{"formula": "H2S adsorbed on GaAs(100)-(2×2), ending in As-S pairs", "case": "molecular adsorbate, areal density 0.78 nm⁻²", "xc": "r²SCAN+rVV10", "closest-contact distance between adsorbate S and surface As atoms not bonded to each other [Å]": 3.54, "largest-magnitude change in S-H bond length on adsorption (signed) [Å]": 0.005}